Q: What does r2SCAN give for ZnCdSiTe2Se2 [C2, no. 5] (carriers: holes, per-atom: 0.1)?
A: The r2SCAN Tc for p-type doping of 0.1 holes per atom is 0.7 K, the anisotropic Tc at a doping of 0.1 holes per atom (r2SCAN) is 0.8 K, the electron-phonon coupling strength calculated with r2SCAN at a hole concentration of 0.1 per atom is 0.51 and the Allen–Dynes log-average phonon frequency (0.1 holes/atom, r2SCAN) is 5.9 meV.

Task: estimate the r2SCAN result for the GaCr3(2 1 0) surface [Fm-3m, no. 225].
Answer: work function 4.1 eV

Q: What does r2SCAN+rVV10 give for MgAl2S4 [Fd-3m]?
A: The net magnetic moment μ is 0.0 μB per atom.

Task: estimate the HSEsol result for BiLiO2 [Pmn21, no. 31].
Answer: net magnetic moment μ 0.0 μB per atom